* RuGaAl in Fdd2, no. 43, gap: HSE06, wavelength: 430, period: 100, width: 30, height: 150: r2SCAN with the gap of HSE06, with independent particles Re(ñ) of the film at 430 nm 3.88, imaginary part of the film's refractive index at 430 nm 2.13
* Zr2TiO3 in P-62m, no. 189, gap: HSE06, wavelength: 430, period: 100, width: 30, height: 150: r2SCAN, with independent particles Re(ñ) of the film at 430 nm 2.41, imaginary part of the film's refractive index at 430 nm 3.00